Zr₃P(110) [P4₂/n] by r2SCAN => work function 3.09 eV
Hf₂Ta₄N₃(103) [P4₂/mnm] by r2SCAN => work function 3.52 eV
Sc₃P(110) [Pnma] by r2SCAN => work function 3.48 eV